Computed values

The (10-10) surface of PdNi5 intermetallic (No. 164) (11.0 Å thick) was studied in r2SCAN meta-GGA, where its average nearest-neighbor distance equals 2.425 angstrom, its film thickness t from the outermost nuclear positions equals 9.740 angstrom and its shortest interatomic distance equals 2.370 angstrom.
Within DFT (PBEsol), the (010) surface of Fe2Pt2PdNi intermetallic (No. 8) (5.7 Å thick) is found to have an average nearest-neighbor distance of 2.560 angstrom, a film thickness t from the outermost nuclear positions of 3.857 angstrom and a shortest interatomic distance of 2.493 angstrom.
The (101) surface of AuAgIn4 (P4/mmm) (7.6 Å film) was studied in r2SCAN meta-GGA, where its average nearest-neighbor distance equals 2.834 angstrom, its film thickness t from the outermost nuclear positions equals 5.725 angstrom and its shortest interatomic distance equals 2.807 angstrom.
Within r2SCAN meta-GGA, the (010) surface of OsBiSe (osmium bismuth selenide) (No. 14) (12.8 Å thick) is found to have an average nearest-neighbor distance of 2.516 angstrom, a film thickness t from the outermost nuclear positions of 11.66 angstrom and a shortest interatomic distance of 2.351 angstrom.
Within DFT (PBEsol), a (101) film of Pd4Si (palladium silicide) (around 9 angstroms thick, outermost palladium swapped out for gold) is found to have an average nearest-neighbor distance of 2.384 angstrom, a thickness d from the bottommost to the topmost atom of 8.029 angstrom and a substituent–host NN distance in the slab of 2.430 angstrom.
Within r2SCAN meta-GGA, the (110) surface of Co3Pt2Al (P4/mmm) (7.6 Å film) is found to have an average nearest-neighbor distance of 2.538 angstrom, a film thickness t from the outermost nuclear positions of 5.962 angstrom and a shortest interatomic distance of 2.465 angstrom.
Within HSE06+D3, a sheet of ZrPtSSe3 (No. 8) (2 monolayers) is found to have an average nearest-neighbor distance of 2.487 angstrom, a thickness d from the bottommost to the topmost atom of 9.519 angstrom and an average interlayer distance d of 6.280 angstrom.
Within HSE06 hybrid DFT, the (001) surface of Sr2TaN3 (strontium tantalum nitride) (No. 15) (6.2 Å thick) is found to have an average nearest-neighbor distance of 2.099 angstrom, a film thickness t from the outermost nuclear positions of 4.928 angstrom and a shortest interatomic distance of 1.862 angstrom.
The (10-10) surface of La3IrPd2Sn3 intermetallic (No. 189) (19.6 Å thick) was studied in r2SCAN meta-GGA, where its average nearest-neighbor distance equals 2.900 angstrom, its film thickness t from the outermost nuclear positions equals 18.34 angstrom and its shortest interatomic distance equals 2.770 angstrom.
The (11-20) surface of CoPd2Ni4 intermetallic (No. 160) (5.1 Å thick) was studied in DFT (PBEsol), where its average nearest-neighbor distance equals 2.403 angstrom, its film thickness t from the outermost nuclear positions equals 4.148 angstrom and its shortest interatomic distance equals 2.321 angstrom.
A sheet of Li2UBr6 (P-31c) (1 layer) was studied in rVV10 (remark: not the ground state), where its average nearest-neighbor distance equals 2.775 angstrom, its thickness d from the bottommost to the topmost atom equals 3.170 angstrom and its length of lattice vector a equals 6.869 angstrom.
The (110) surface of Sc5Pd4Zn intermetallic (No. 123) (4.6 Å thick) was studied in r2SCAN meta-GGA, where its average nearest-neighbor distance equals 2.664 angstrom, its film thickness t from the outermost nuclear positions equals 2.423 angstrom and its shortest interatomic distance equals 2.630 angstrom.
Within r2SCAN meta-GGA, the (110) surface of Ti4Al5 intermetallic (No. 139) (12.2 Å thick) is found to have an average nearest-neighbor distance of 2.726 angstrom, a film thickness t from the outermost nuclear positions of 10.28 angstrom and a shortest interatomic distance of 2.689 angstrom.
The (110) surface of Co2ZnGe (P4/mmm) (8.0 Å film) was studied in r2SCAN meta-GGA, where its average nearest-neighbor distance equals 2.387 angstrom, its film thickness t from the outermost nuclear positions equals 6.509 angstrom and its shortest interatomic distance equals 2.304 angstrom.
Within r2SCAN meta-GGA, the (001) surface of pyrite-type ruthenium diselenide (6.0 Å thick) is found to have an average nearest-neighbor distance of 2.400 angstrom, a film thickness t from the outermost nuclear positions of 4.361 angstrom and a shortest interatomic distance of 2.386 angstrom.
Within r2SCAN meta-GGA, the (100) surface of SrPdZnGa2 (I-4m2) (4.4 Å film) is found to have an average nearest-neighbor distance of 2.605 angstrom, a film thickness t from the outermost nuclear positions of 2.989 angstrom and a shortest interatomic distance of 2.465 angstrom.
The (100) surface of SrPtAuAl5 intermetallic (No. 44) (6.2 Å thick) was studied in r2SCAN meta-GGA, where its average nearest-neighbor distance equals 2.597 angstrom, its film thickness t from the outermost nuclear positions equals 4.250 angstrom and its shortest interatomic distance equals 2.416 angstrom.
The (110) surface of TaNbMoCr intermetallic (No. 216) (4.4 Å thick) was studied in r2SCAN meta-GGA, where its average nearest-neighbor distance equals 2.531 angstrom, its film thickness t from the outermost nuclear positions equals 2.252 angstrom and its shortest interatomic distance equals 2.494 angstrom.
The (010) surface of Sc7Co2Se2 (scandium cobalt selenide) (No. 44) (13.8 Å thick) was studied in r2SCAN meta-GGA, where its average nearest-neighbor distance equals 2.568 angstrom, its film thickness t from the outermost nuclear positions equals 12.41 angstrom and its shortest interatomic distance equals 2.408 angstrom.
Within r2SCAN meta-GGA, the (001) surface of Mg2PdAu8 intermetallic (No. 12) (12.4 Å thick) is found to have an average nearest-neighbor distance of 2.788 angstrom, a film thickness t from the outermost nuclear positions of 11.49 angstrom and a shortest interatomic distance of 2.710 angstrom.
Within r2SCAN meta-GGA, the (10-10) surface of Sc2Ni3Si (scandium nickel silicide) (No. 194) (12.8 Å thick) is found to have an average nearest-neighbor distance of 2.492 angstrom, a film thickness t from the outermost nuclear positions of 11.61 angstrom and a shortest interatomic distance of 2.300 angstrom.
A (10-10) film of NiGe (about 10 Å thick, with Co for the outermost Ni) was studied in DFT (PBEsol), where its average nearest-neighbor distance equals 2.386 angstrom, its thickness d from the bottommost to the topmost atom equals 8.545 angstrom and its substituent–host NN distance in the slab equals 2.286 angstrom.
The (001) surface of Rh2Ni3 intermetallic (No. 71) (6.4 Å thick) was studied in r2SCAN meta-GGA, where its average nearest-neighbor distance equals 2.474 angstrom, its film thickness t from the outermost nuclear positions equals 4.935 angstrom and its shortest interatomic distance equals 2.467 angstrom.
The (110) surface of Sr4RhAg2 intermetallic (No. 12) (4.4 Å thick) was studied in r2SCAN meta-GGA, where its average nearest-neighbor distance equals 2.831 angstrom, its film thickness t from the outermost nuclear positions equals 5.165 angstrom and its shortest interatomic distance equals 2.584 angstrom.